Calculations on MnMoGa2 [P2_1/m] with MACE-MPA-0 (machine-learned potential) yield a formation energy of -0.08 eV per atom.
With PET-MAD-S 1.6+D3(BJ) (machine-learned potential), we obtain for TlGa3AlN5 [R3m] (remark: without LO-TO splitting) a highest Γ-point phonon frequency of 777 cm^-1.
Calculations on ReNi4 [I4/m] with DFT (PBEsol) yield a formation energy of -0.08 eV per atom.
Calculations on Si3GeGa2 [F222] with PET-OMat-S (machine-learned potential) yield a formation energy of 0.24 eV per atom.